formula & symmetry & functional & calculated band-gap energy [eV] & experimental value \\
\hline
TaAlPbBaO$_6$ & F$\bar{4}$3m & r²SCAN & 3.9 & - \\
TcIn$_{22}$Sc$_8$CdS$_{48}$ & R3 & r²SCAN & 1.4 & - \\
In$_2$RbCsS$_4$ & C2/c & r²SCAN & 2.7 & - \\
GeAs2Se4 & R-3m & HSE06+D3 & 0.7 & - \\
Hf$_8$O$_{15}$F$_2$ & C2/c & HSE06 & 5.8 & - \\
V5ReSi2 & P42/nnm & r²SCAN & 0.0 & - \\
ordered CdTe$_{0.25}$Se$_{0.75}$ & I$\bar{4}$2m & HSE06 & 1.4 & - \\
Hf4ZrC4N & C2/m & r²SCAN & 0.0 & - \\
KLiO & P4/nmm & HSE06 & 3.1 & - \\
AgTiIO6 & P312 & HSE06 & 1.7 & - \\
AgBaPO$_4$ & P2$_1$/c & r²SCAN & 3.1 & - \\
BiLa$_2$O$_2$ & Cmme & HSE06 with spin-orbit coupling & 0.0 & - \\
BaMg16Zn15Te32 & P1 & HSEsol & 2.5 & - \\
CH$_3$NH$_3$TlGe$_2$Cl$_5$F & P1 & HSE06 & 3.7 & - \\
wurtzite boron arsenide & P6$_3$mc & HSE06 & 1.8 & BAs (zincblende, F-43m): band gap = 1.82 eV \\
Al$_3$InZn$_2$Se$_8$ & C2 & HSE06 & 2.8 & - \\